First-principles data

formula & case & functional & force pulling the Mo atom back toward the surface at 15.27 fs [eV/Å] & force pulling the Mo atom back toward the surface at 31.71 fs [eV/Å] & force pulling the Mo atom back toward the surface at 48.55 fs [eV/Å] & force pulling the Mo atom back toward the surface at 68.2 fs [eV/Å] & force pulling the Mo atom back toward the surface at 93.46 fs [eV/Å] & force pulling the Mo atom back toward the surface at 127.15 fs [eV/Å] \\
\hline
clean Mo(100) + 1.3 N/nm² & recoil ejection of Mo from the surface, kick along the outward normal to Mo, 9 Mo-Mo and 1 Mo-N bonds to the surface, 0.60 Å below the highest atom, 0.79 nm² cell at 0 K, one trajectory at 6.792 eV recoil & r²SCAN molecular dynamics & 2.44 & 2.42 & 2.39 & 2.06 & 1.49 & 0.89 \\